{"formula": "Ge2SnYb2", "sg": "P4/mbm, tetragonal", "xc": "r2SCAN", "remark": "doubtful: two programs disagree under PBEsol", "near-Fermi-level density of states (DOS, window half-width ≈ 0.4 eV) [states/eV per atom]": 4.254}
{"formula": "Pb6SrY", "sg": "Fm-3m, cubic", "xc": "LDA", "near-Fermi-level density of states (DOS, window half-width ≈ 0.4 eV) [states/eV per atom]": 0.456}
{"formula": "B4Ir3Rh3Sc2", "sg": "P2/m, monoclinic", "case": "Pt-for-Rh substitution (site 1 of 3), 1 out of 6", "xc": "HSE06", "near-Fermi-level density of states (DOS, window half-width ≈ 0.4 eV) [states/eV per atom]": 0.237}
{"formula": "AgAu6Mg", "sg": "P-6m2, hexagonal", "case": "neutral H in an interstitial position, 24-atom supercell", "xc": "r2SCAN", "near-Fermi-level density of states (DOS, window half-width ≈ 0.4 eV) [states/eV per atom]": 0.281}
{"formula": "Au2Ca2PSb", "sg": "P3m1, trigonal", "case": "Bi-for-Sb substitution, 1 out of 9", "xc": "HSE06", "remark": "doubtful", "near-Fermi-level density of states (DOS, window half-width ≈ 0.4 eV) [states/eV per atom]": 0.134}
{"formula": "AlCuPt2", "sg": "I4/mmm, tetragonal", "case": "neutral Pt antisite on the Cu site, 32-atom supercell", "xc": "AM05", "near-Fermi-level density of states (DOS, window half-width ≈ 0.4 eV) [states/eV per atom]": 0.282}
{"formula": "Au4Ba2SbSn3", "sg": "C222, orthorhombic", "xc": "r2SCAN", "near-Fermi-level density of states (DOS, window half-width ≈ 0.4 eV) [states/eV per atom]": 0.439}
{"formula": "Hf2IrTa", "sg": "P4/mmm, tetragonal", "xc": "PBEsol", "near-Fermi-level density of states (DOS, window half-width ≈ 0.4 eV) [states/eV per atom]": 0.841}
{"formula": "Al8YZr3", "sg": "P3m1, trigonal", "case": "Ti-for-Zr substitution (next to 12 Al, 3 Y and 1 Zr), 16.7% Ti-doped", "xc": "r2SCAN", "near-Fermi-level density of states (DOS, window half-width ≈ 0.4 eV) [states/eV per atom]": 0.405}
{"formula": "ordered CuBr0.5Cl1.5", "sg": "Pm, monoclinic", "xc": "r2SCAN+D3(BJ)", "remark": "doubtful: the run may have ended in a false, metastable or unconverged electronic or spin state", "near-Fermi-level density of states (DOS, window half-width ≈ 0.4 eV) [states/eV per atom]": 0.430, "degree of spin polarisation around E_F [%]": -17.36}
{"formula": "Pt3Te8", "sg": "R-3", "xc": "HISS", "near-Fermi-level density of states (DOS, window half-width ≈ 0.4 eV) [states/eV per atom]": 0.349}
{"formula": "Hf4Ir3Zn", "sg": "I4/mmm, tetragonal", "case": "neutral B in an interstitial position, 32-atom supercell", "xc": "BLYP", "near-Fermi-level density of states (DOS, window half-width ≈ 0.4 eV) [states/eV per atom]": 0.573}
{"formula": "GaMn2Rh", "sg": "F-43m, cubic", "xc": "PBEsol", "remark": "not the ground state; doubtful", "near-Fermi-level density of states (DOS, window half-width ≈ 0.4 eV) [states/eV per atom]": 1.121, "degree of spin polarisation around E_F [%]": -25.12}
{"formula": "Sn9SrY2", "sg": "P4/mmm, tetragonal", "case": "Hf-for-Y substitution, 1 out of 4", "xc": "r2SCAN+SOC", "near-Fermi-level density of states (DOS, window half-width ≈ 0.4 eV) [states/eV per atom]": 0.470}
{"formula": "IrNi3Si4Zr2", "sg": "P-4m2, tetragonal", "case": "Ta-for-Zr substitution, 1 out of 8", "xc": "LDA", "near-Fermi-level density of states (DOS, window half-width ≈ 0.4 eV) [states/eV per atom]": 0.404}
{"formula": "ScRh2NiB", "sg": "P4/mmm", "xc": "r2SCAN", "near-Fermi-level density of states (DOS, window half-width ≈ 0.4 eV) [states/eV per atom]": 0.150}
{"formula": "CuPt7", "sg": "Fm-3m, cubic", "xc": "PBEsol", "near-Fermi-level density of states (DOS, window half-width ≈ 0.4 eV) [states/eV per atom]": 1.156}
{"formula": "GaPd4Y5", "sg": "P4/mmm, tetragonal", "xc": "r2SCAN", "near-Fermi-level density of states (DOS, window half-width ≈ 0.4 eV) [states/eV per atom]": 0.549}
{"formula": "AlSc6Sn", "sg": "P4/mmm, tetragonal", "case": "Cd-for-Sn substitution, 1 out of 4", "xc": "HSE06", "near-Fermi-level density of states (DOS, window half-width ≈ 0.4 eV) [states/eV per atom]": 1.154}
{"formula": "Ba5Ga5Si", "sg": "P-6m2, hexagonal", "case": "neutral Si antisite on the Ga site (4-fold site), 33-atom supercell", "xc": "r2SCAN+SOC", "near-Fermi-level density of states (DOS, window half-width ≈ 0.4 eV) [states/eV per atom]": 0.344}
{"formula": "Ba2Al7Ge", "sg": "P-4m2", "xc": "r2SCAN", "near-Fermi-level density of states (DOS, window half-width ≈ 0.4 eV) [states/eV per atom]": 0.261}
{"formula": "Mn3Co", "sg": "Pm-3m", "xc": "PBEsol", "remark": "doubtful", "near-Fermi-level density of states (DOS, window half-width ≈ 0.4 eV) [states/eV per atom]": 1.383}
{"formula": "FeMn3Ni12", "sg": "Cmmm, orthorhombic", "case": "neutral vacancy on the Ni sublattice (site 4 of 5), 32-atom supercell", "xc": "LDA", "near-Fermi-level density of states (DOS, window half-width ≈ 0.4 eV) [states/eV per atom]": 1.050, "degree of spin polarisation around E_F [%]": -11.92, "net spin magnetization integrated over the cell [μB]": 39.28, "highest spin magnetic moment among all atomic sites [μB]": 3.558}
{"formula": "Hf5N8Sc3", "sg": "R-3m, rhombohedral", "case": "neutral Hf antisite on the Sc site, 32-atom supercell", "xc": "PBEsol", "near-Fermi-level density of states (DOS, window half-width ≈ 0.4 eV) [states/eV per atom]": 0.264}